Simulation summary

Ir3Si2 (P-3m1) by r2SCAN meta-GGA -> crystallographic density D_x 14.90 g cm⁻³, atomisation energy per atom 6.82 eV per atom, density of states at the Fermi level 0.20 per eV per atom [measured: Ir3Si2 (hexagonal, P63/mmc): density 15.22 g/cm³]
LuYFe3Co (R-3m) by r2SCAN meta-GGA -> crystallographic density D_x 8.51 g cm⁻³, E_compound − E_competing phases 24 meV atom⁻¹, atomisation energy per atom 4.63 eV per atom, density of states at the Fermi level 0.28 per eV per atom
Mn4GeS8 (F222) by r2SCAN meta-GGA -> crystallographic density D_x 3.47 g cm⁻³, E_compound − E_competing phases 67 meV atom⁻¹, atomisation energy per atom 3.84 eV per atom
U2AlC2 (R-3m) by r2SCAN meta-GGA -> crystallographic density D_x 12.15 g cm⁻³, atomisation energy per atom 6.22 eV per atom, density of states at the Fermi level 0.765 per eV per atom
K2BaGe4 (R3m) by r2SCAN meta-GGA -> crystallographic density D_x 3.63 g cm⁻³, E_compound − E_competing phases 64 meV atom⁻¹, atomisation energy per atom 3.12 eV per atom
iron oxyfluoride (FeOF) (Pbca) by r2SCAN+U -> crystallographic density D_x 4.30 g cm⁻³, E_compound − E_competing phases 55 meV atom⁻¹ [measured: FeOF (rutile, P42/mnm): density 4.55 g/cm³ (single crystal, X-ray density, X-ray cell)]
NaAlGe (P4/nmm) by DFT (PBE) -> crystallographic density D_x 3.13 g cm⁻³, atomisation energy per atom 2.94 eV per atom, density of states at the Fermi level 0.18 per eV per atom
Li3BeH5 (P-43m) by r2SCAN meta-GGA -> crystallographic density D_x 0.78 g cm⁻³, E_compound − E_competing phases 68 meV atom⁻¹, atomisation energy per atom 2.56 eV per atom
Bi2CuO4Br (C2/m) by r2SCAN+rVV10 -> crystallographic density D_x 7.90 g cm⁻³, E_compound − E_competing phases 49 meV atom⁻¹, atomisation energy per atom 3.85 eV per atom
FeCrBr4 (Pc) by r2SCAN+U+rVV10 -> crystallographic density D_x 4.57 g cm⁻³, E_compound − E_competing phases 7 meV atom⁻¹
copper disulfide (CuS2) (Pa-3) by r2SCAN meta-GGA -> crystallographic density D_x 4.38 g cm⁻³, E_compound − E_competing phases 10 meV atom⁻¹, atomisation energy per atom 3.45 eV per atom, density of states at the Fermi level 0.48 per eV per atom [measured: density 4.24 g/cm³ (pyrite type)]
CrMoN2 (R3m) by r2SCAN meta-GGA -> crystallographic density D_x 7.66 g cm⁻³, atomisation energy per atom 5.30 eV per atom, density of states at the Fermi level 0.25 per eV per atom
MgBeH4 (Cmcm) by r2SCAN meta-GGA -> crystallographic density D_x 1.16 g cm⁻³, E_compound − E_competing phases 12 meV atom⁻¹, atomisation energy per atom 2.64 eV per atom
Cr6PtSi (Pm-3) by r2SCAN meta-GGA -> crystallographic density D_x 8.17 g cm⁻³, E_compound − E_competing phases 79 meV atom⁻¹, atomisation energy per atom 4.03 eV per atom, density of states at the Fermi level 0.63 per eV per atom
tetragonal lead tungstate by r2SCAN meta-GGA -> crystallographic density D_x 8.36 g cm⁻³, E_compound − E_competing phases -66 meV atom⁻¹, atomisation energy per atom 5.78 eV per atom [measured: density 8.52 g/cm³]
TlOs2O4(PO4) (C2) by r2SCAN meta-GGA -> crystallographic density D_x 7.54 g cm⁻³, atomisation energy per atom 5.16 eV per atom
Gd2Sn (P63/mmc) by r2SCAN meta-GGA -> crystallographic density D_x 8.46 g cm⁻³, E_compound − E_competing phases 1 meV atom⁻¹, atomisation energy per atom 4.52 eV per atom, density of states at the Fermi level 0.17 per eV per atom
Ba4PbTe4S (R3m) by r2SCAN+rVV10 -> crystallographic density D_x 5.52 g cm⁻³, E_compound − E_competing phases 30 meV atom⁻¹, atomisation energy per atom 4.34 eV per atom
ZrSi2N4 (Imma) by DFT (PBE) -> crystallographic density D_x 4.67 g cm⁻³, E_compound − E_competing phases 459 meV atom⁻¹, atomisation energy per atom 5.97 eV per atom
Rb2FeVO5 (P212121) by r2SCAN meta-GGA -> crystallographic density D_x 3.45 g cm⁻³, E_compound − E_competing phases 19 meV atom⁻¹, atomisation energy per atom 5.01 eV per atom
LiNiF3 (R-3) by r2SCAN+rVV10 -> crystallographic density D_x 4.09 g cm⁻³, E_compound − E_competing phases 23 meV atom⁻¹, atomisation energy per atom 4.46 eV per atom
LaAc3Fe4O12 (P42/nmc) by HSE06 hybrid DFT -> crystallographic density D_x 8.19 g cm⁻³
Pb2MgBr2F4 (P4mm) by r2SCAN+rVV10 -> crystallographic density D_x 5.49 g cm⁻³, E_compound − E_competing phases 171 meV atom⁻¹, atomisation energy per atom 3.99 eV per atom
CoNi3Ge3Sb (Pm) by r2SCAN meta-GGA -> crystallographic density D_x 8.45 g cm⁻³, E_compound − E_competing phases 57 meV atom⁻¹, atomisation energy per atom 4.27 eV per atom, density of states at the Fermi level 0.36 per eV per atom